First-principles data

Formula & Space group & Case & Theory & Remark & Result \\
\hline
wurtzite Al0.67Sc0.33N with Y on 8.33% of the cation sites & - & (0001) film at -1% biaxial strain, one quasi-random Al28Sc16Y4N48 cell & DFT-PBEsol & the same calculation in r2SCAN+rVV10 missed its lab check & electromechanical coupling kt² 19.6 % \\
H-elimination step cyclo[C(CHC)CCHCHCH]* → cyclo[C(CHC)CCCHCH]* + H* on an Ir(111) slab & - & - & rev-vdW-DF2 & not checked against measurements & reaction energy (each species adsorbed separately) 0.47 eV \\
InP (F-43m) with C replacing 3.12% of the In atoms (6.1×10²⁰ cm⁻³) & - & periodic array of neutral dopants, at the undoped r2SCAN+rVV10 lattice, site symmetry 3m, no spin-orbit coupling & LAK on r2SCAN geometries & not checked against measurements; another form is close in energy, and other methods may prefer it & calculated mean energy of the majority-spin C p level in the gap (above the valence band edge) 0.35 eV; calculated bottom of the majority-spin C p level in the gap (above the valence band edge) 0.30 eV; calculated top of the majority-spin C p level in the gap (above the valence band edge) 0.37 eV; filling of the majority-spin C p level in the gap 100 %; share on C of the majority-spin C p level in the gap 28 % \\
gas-phase dissociative ionization e⁻ + Si(OtBu) → Si + OtBu⁺ (rearranged) + 2 e⁻ & - & - & ωB97M-V//ωB97X-D3(BJ) & not checked against measurements & thermochemical threshold energy at 0 K 10.45 eV \\
VIr$_{3}$ & No. 221 & - & DFT (r2SCAN) & not checked against measurements & share of the projected density of states at the Fermi level (V s orbitals) 1 %; share of the projected density of states at the Fermi level (V p orbitals) 1 %; share of the projected density of states at the Fermi level (V d orbitals) 35 %; share of the projected density of states at the Fermi level (Ir s orbitals) 2 %; share of the projected density of states at the Fermi level (Ir p orbitals) 3 %; share of the projected density of states at the Fermi level (Ir d orbitals) 59 % \\
C & Fd-3m & vanadium (V, which isn't a vacancy) on C's site & DD-RSH-CAM & less sure for a partly filled d or f shell; this method missed its lab check & transition level above valence band (+1/0) 1.37 eV; transition level below conduction band (+1/0) 4.19 eV; transition level above valence band (0/-1) 3.05 eV; transition level below conduction band (0/-1) 2.51 eV \\
an O vacancy near the interface of HfO2/SiO2 on Si(001) & - & 0.5 Å into the amorphous SiO2 from interface 2, the first interface of SiO2 with HfO2, at a site bonded to 2 Hf + 1 Si & HISS & one site in one model; a metastable level in HSE06; a nearby site is lower; a lower state of another sort isn't counted; the same calculation in HSE06 missed its lab check & transition level above valence band of Si (+1/0) 0.39 eV \\
interstitial H atom in the vicinity of the a-HfO$_{2}$/a-SiO$_{2}$ interface & - & host a-HfO$_{2}$, depth from interface 2: 5.5 Å, bonded neighbors: 1 O at q = +2, 3 Hf at q = -1 & HISS & one site in one model; a metastable level in HSE06; the H stays a proton, with its electrons on the stack's own atoms; the same calculation in HSE06 missed its lab check & transition level above valence band of amorphous HfO2 (0/-1) 3.27 eV \\
gaseous Mn(hfac)2 & - & hfac: hexafluoroacetylacetonato & ωB97M-V//PBE0-D3(BJ) & - & ground-state spin multiplicity 6 \\
interstitial H near the interface of amorphous Al2O3 on amorphous In3GaZn2O8 & - & 2.8 Å into the amorphous In3GaZn2O8 from interface 1, bonded to 1 O at charge +1, bonded to 1 In + 1 Zn at charge -1 & DFT (r2SCAN) & one site in one model; a metastable level in HSE06; the glass itself may hold the carrier; the same calculation in HSE06 missed its lab check & transition level above valence band of amorphous In3GaZn2O8 (0/-1) 0.61 eV \\
amorphous indium zinc oxide with an atomic In:Zn ratio of 1:3 & - & Zn atom (neighbours O at 1.86, 1.91, 2.05 and 2.06 Å; nearest metal Zn at 2.71 Å; 4.7 Å from the defect) at an O vacancy (charge +1; the missing O was bonded to 4 Zn; nearest metals Zn at 1.7 Å, Zn at 2.0 Å, Zn at 2.4 Å, Zn at 2.5 Å and Zn at 3.4 Å) & DFT (r2SCAN) & not checked against measurements; a learned potential made the glass; the isotropic part lacks core polarization; this form is never the stable one in HSE06 & isotropic ⁶⁷Zn hyperfine coupling 19.6 MHz; principal ⁶⁷Zn hyperfine value (smallest in size) 18.5 MHz; principal ⁶⁷Zn hyperfine value (middle in size) 18.8 MHz; principal ⁶⁷Zn hyperfine value (largest in size) 21.6 MHz \\
clean W(110) surface & - & reaction SiH(NMe2)3 → Si(NMe2)3* + H* (SiH(NMe2)3 = tris(dimethylamino)silane) at a full inhibitor layer of (dimethylamino)trimethylsilane (bound by SiMe3(NMe2) → SiC5H14N* + ½ H2; 2.0 per nm²), at a gas pressure of 10 Pa, in a 1.48 nm² simulation cell & transition-state theory on rev-vdW-DF2//r2SCAN+rVV10 & not checked against measurements; a product has no bond to the surface, and might desorb; from a constrained structure, not a true saddle; other bonds change too; with estimated vibrations & log10 of the net rate per site in s⁻¹, ignoring competing reactions (150 °C) -18.7; log10 of the net rate per site in s⁻¹, ignoring competing reactions (250 °C) -15.9; log10 of the net rate per site in s⁻¹, ignoring competing reactions (350 °C) -14.0 \\
the gas-phase dissociative electron attachment e⁻ + NHEt → CH2=NH + CH3⁻ & - & parent molecule: ethylaminyl radical & PBE0-D3(BJ)//ωB97X-D3(BJ) & not checked against measurements & thermochemical threshold energy at 0 K 1.14 eV \\
amorphous SiO2 with 4.1 F per nm² & - & etch step (*O)2SiF2 + Cl(g) → (*O)SiClF2 + *O• (Cl• breaking the Si-O back bond, from the Si side; once the site has reacted with 1 HF), at a site where one Si atom starts bonded to F at 1.56, F at 1.57, O at 1.60, O at 1.60 Å, 1.45 nm² cell & RPBE//r2SCAN+rVV10 & r2SCAN+rVV10 missed its lab check on barriers; one patch of a glass that a learned potential made; one site of one small amorphous model; semilocal DFT tends to lower or remove radicals' barriers; the surface is metastable, as it has a lower form & activation barrier (from the adsorbed state) 1.05 eV; reverse barrier 0.00 eV; overall barrier (largest rise from any state to a later one) 1.29 eV \\
clean W(110) surface versus an a-HfO$_{2}$ surface with 6.7 OH groups per nm² & - & initial uptake of tetrakis(dimethylamido)hafnium after the inhibitor C6H6 (100 Pa; a layer with a one-molecule gap in each cell wherever it stays), P$_{prec}$ = 10 Pa & transition-state theory on optB88-vdW//r2SCAN+rVV10 (no better than guessing on published processes) & r2SCAN+rVV10 missed its lab check on sticking probabilities; first steps on ideal surfaces, not a film's selectivity; one patch of a glass that a learned potential made; this approach missed its lab check on selectivity; uptake on W(110) is rough & log10 of the uptake rate on W(110) over that on HfO2 (150 °C) -2.4; log10 of the uptake rate on W(110) over that on HfO2 (250 °C) -4.0; log10 of the uptake rate on W(110) over that on HfO2 (350 °C) -5.0 \\
amorphous gallium zinc oxide with an atomic Ga:Zn ratio of 1:2 & - & Ga atom (with a share of the trapped electrons; neighbours O at 1.89, 1.89 and 1.98 Å; nearest metal Zn at 2.38 Å; 2.68 Å from the defect) at interstitial H (charge -1; as a hydroxyl; nearest metals Ga at 2.3 Å, Zn at 2.4 Å, Ga at 2.7 Å, Ga at 2.8 Å and Zn at 2.9 Å) & DFT (r2SCAN) & not checked against measurements; a learned potential made the glass; metals trap two of the electrons, and in HSE06 such forms are almost never as stable as charge +1; without the cell's charged background, about 0.2 eV higher per unit of positive charge; with the core hole its sign may differ & initial-state Ga 1s binding-energy shift (relative to its element's mean in the defect-free film) -0.52 eV; initial-state Ga 1s binding-energy shift (relative to the same atom without the defect) -0.78 eV \\